interstitial O near the a-ZrO2/a-Al2O3 interface (at a depth of 1.5 Å in amorphous Al2O3 from interface 1, first shell of 1 Al + 3 Zr for defect charge +2 and 3 Al + 1 Zr for -2) was studied in DFT-HSE06 (remark: one site in one model; the defect moves or rebonds away from this site; its depth differs with its charge; this method missed its lab check), where its isotropic O-17 hyperfine coupling of the atom with the most spin (charge state +1) equals -59.8 MHz.
Zn substituting for Hf near the a-HfO2/a-InGaZn4O7 interface (a-HfO2 side, 5.9 Å from interface 1, site with 6 O nearest neighbors) was studied in DFT-HSE06 (remark: one site in one model; this method missed its lab check), where its isotropic O-17 hyperfine coupling of the atom with the most spin (charge state -1) equals -64.3 MHz.
Within DFT-HSE06, a regular O atom (as a self-trapping site) near the interface of amorphous Al2O3 on amorphous InGa3Zn2O8 (3.8 Å into the amorphous Al2O3 from interface 2, at a site bonded to 2 Al) (remark: one site in one model; this method missed its lab check) is found to have an isotropic O-17 hyperfine coupling of the atom with the most spin (charge state +1) of -51.6 MHz.
interstitial O near the interface of amorphous SiO2 on amorphous InGaZnO4 (model 2) (amorphous InGaZnO4 layer, 5.2 Å away from interface 2, bonded to 1 oxygen when the charge is +2, and to 1 silicon and 2 zinc when it is -2) was studied in DFT-HSE06 (remark: one site in one model; its depth differs with its charge; this method missed its lab check), where its isotropic O-17 hyperfine coupling of the atom with the most spin (charge state +1) equals -46.5 MHz.